crystal	symmetry	system	theory	result
Lu-Cu-In compound LuCu4In	F-43m	-	PET-MAD-S 1.6 (machine-learned potential)	lowest optical phonon at the zone centre (negative if imaginary) 121.9 cm⁻¹
SiC2N4	Pn-3m	-	PET-MAD-S 1.6+D3(BJ) (machine-learned potential)	lowest optical phonon at the zone centre (negative if imaginary) -78.09 cm⁻¹
YAg2Zn2	I4/mmm	+1.2% biaxial strain in the (110) plane	PET-OMat-S (machine-learned potential)	lowest optical phonon at the zone centre (negative if imaginary) 81.55 cm⁻¹
Fe2SnGe (iron tin germanide)	P4/mmm	-	PET-OMat-S (machine-learned potential)	lowest optical phonon at the zone centre (negative if imaginary) 73.49 cm⁻¹
AlGeTe3	P-31m	-	r2SCAN+rVV10	lowest optical phonon at the zone centre (negative if imaginary) 61.49 cm⁻¹
PbRaSO6	P312	-	LDA	lowest optical phonon at the zone centre (negative if imaginary) 64.66 cm⁻¹
YInSc2Te2 (yttrium indium scandium telluride)	P4mm	-	HSE06	lowest optical phonon at the zone centre (negative if imaginary) 38.25 cm⁻¹
TlSr2IO6	R3	-	PBEsol	lowest optical phonon at the zone centre (negative if imaginary) 60.62 cm⁻¹; mean electronic relative permittivity 4.273; long-wavelength refractive index (mean over directions) 2.067; birefringence (extraordinary less ordinary index) -0.031
Rh2LaSi2C	I4/mmm	constrained to the LaRh2Si2N lattice	PBEsol	lowest optical phonon at the zone centre (negative if imaginary) 103.7 cm⁻¹
In2Ga3N5	Imm2	-	GFN1-xTB (tight binding)	lowest optical phonon at the zone centre (negative if imaginary) 69.07 cm⁻¹
BaB2ZrS3O3	P1	-	PBEsol	lowest optical phonon at the zone centre (negative if imaginary) 85.47 cm⁻¹; mean electronic relative permittivity 5.104; long-wavelength refractive index (mean over directions) 2.259
SnSiC	P-3m1	uniaxially strained by -3% along [1-100]	HSE06	lowest optical phonon at the zone centre (negative if imaginary) 80.94 cm⁻¹